Crystal  Space group  System  Functional  Remark  Result
amorphous In-Ga-Zn oxide (In:Ga:Zn = 1:3:2)  -  Ga atom (bonded to 4 O; 3.61 Å from the defect) at an O vacancy holding one H (charge -1; as H on metal; the missing O was bonded to 1 In and 2 Ga; nearest metals Ga at 1.5 Å, Ga at 1.7 Å, In at 2.7 Å, Zn at 3.1 Å and In at 3.5 Å)  HSE06 on r2SCAN geometries  such values missed their lab check; a learned potential made the glass; metals trap two of the electrons, and in HSE06 such forms are almost never as stable as charge +1  C_Q (e²qQ/h) of ⁷¹Ga 17.6 MHz
the reaction Ru(C2H5)* → Ru(C2H4)* + H* on Ru(0001)  -  -  harmonic transition-state theory on RPBE//rev-vdW-DF2  the barrier may be too low, as DFT didn't follow the whole path  log10 of the forward rate constant in s⁻¹ at 200 °C 11.4; log10 of the forward rate constant in s⁻¹ at 300 °C 11.6; log10 of the forward rate constant in s⁻¹ at 400 °C 11.7; log10 of the reverse rate constant in s⁻¹ at 300 °C, per site at unit coverages 13.1
amorphous SiOₓ with x = 1.5 (modelled as Si44O66)  -  reaction Si-Si + HF → Si-F + H-Si of one molecule with one Si-Si bond, at one 2.34 Å bond picked as typical, with the attacked Si bonded to 2 O and 2 Si, and the leaving Si to 4 Si at angles of 96°, 97° and 104° to the bond  r2SCAN on r2SCAN+rVV10 geometries  barely checked against measurements; the glass is a bond-switching model; other bonds change too; probably about 0.2 eV too low, to judge by coupled cluster on molecules  ΔE‡ (relative to the separated gas molecule and glass) 1.39 eV; transition-state energy above the molecule's lowest state beside the bond 1.35 eV
hydrogen interstitial at the coincident-site interface joining CoAl(110) to the Si-terminated 3C-SiC(111) face  -  one solute atom per 0.90 nm², matched at 8:11 surface cells, rotated by 12.4°, SiC strained by 3.1% and -3.3%  DFT (r2SCAN)  this method missed its lab check; an idealized interface, with no sites tried inside the SiC; the host has moments that may be an artifact; may not be fully relaxed; the interface was relaxed in a higher electronic state; includes a transfer of charge that parted faces wouldn't have  change in ideal work of separation per segregant atom, Rice-Wang thermodynamic model, segregant on the SiC fracture surface (negative if embrittling) -1.41 eV; shift in the work of separation per unit interface area due to segregation, for cleavage leaving the solute on SiC -0.25 J/m²
the gas-phase ion-pair formation e⁻ + GaH2(PH3) → GaH(PH3)⁺ + H⁻ + e⁻  -  -  CCSD(T)//ωB97X-D3(BJ)  not checked against measurements  thermodynamic threshold (T = 0 K) 8.56 eV
B-doped Rh(111) (one substitutional dopant, site 4.3 Å below the surface)  -  B relaxes off the site  RPBE on rescaled rev-vdW-DF2 geometries  the same calculation in rev-vdW-DF2 missed its lab check on pure metals  formation energy of substitutional B at the Rh site relative to BH₃(g) − 3/2 H₂(g) and Rh(s) 0.30 eV
gaseous FeCp(OH)⁺  -  quartet, cation of: (cyclopentadienyl)(hydroxo)iron  PBE0-D3(BJ)//ωB97X-D3(BJ)  a ground state's spin is unsure  relative electronic energy of the sextet (quartet = 0) 0.04 eV; E_elec(S = 1/2) − E_elec(S = 3/2) 0.35 eV
amorphous InGaZnO_x (In/Ga/Zn molar ratio 2/2/1)  -  Zn atom (bonded to 5 O; 3.65 Å from the defect) at interstitial H (charge +1; as a hydroxyl; nearest metals Ga at 2.4 Å, Ga at 2.4 Å, In at 2.9 Å, In at 3.1 Å and Ga at 3.1 Å)  DFT (r2SCAN)  not checked against measurements; a learned potential made the glass; without the cell's charged background, about 0.2 eV higher per unit of positive charge; with the core hole its sign may differ  Zn 1s XPS binding energy shift (initial-state approximation) referenced to the mean of all Zn sites in the defect-free film 0.15 eV; Zn 1s binding energy shift in the initial-state approximation, relative to the same atom without the defect 0.13 eV
gas-phase dissociative ionization e⁻ + Ti(NMe2)2(OH)2 → Ti(NMe2)2(OH) + OH⁺ + 2 e⁻  -  -  PBE0-D3(BJ)//ωB97X-D3(BJ)  not checked against measurements  thermodynamic threshold (T = 0 K) 17.62 eV
wurtzite AlN  P63mc  interstitial H, net spin 0 μB at charge +1 and 1 μB at charge 0, in a metastable form at charge 0  HISS  one charge is never the lowest (negative U); from an extrapolated curve; such barriers missed their lab check, and real ones can be far lower  classical electron trapping barrier from configuration-coordinate potential energy curves, defect charge +1 before capture 0.05 eV; Eb (Marcus), electron capture, q = +1 0.08 eV; non-radiative hole-capture barrier by Marcus theory, starting from charge state 0 2.29 eV
YNi₄Si  Cmmm  r2SCAN structure, axes c < a < b  hybrid DFT (HSE06)  -  ballistic-limit conductance per cross-sectional area, current crossing the (111) plane 0.619 ×10¹⁵ S/m²
NiAl(110) surface carrying 1.1 Br atoms per nm² on its terrace  -  etch step *AlBr + *Br → AlBr2(g) (the Al is an adatom, and takes Br from the terrace), 0.92 nm² cell  r2SCAN+rVV10  the open-shell product is less sure  ZPE correction to ΔEr to the separated products -0.03 eV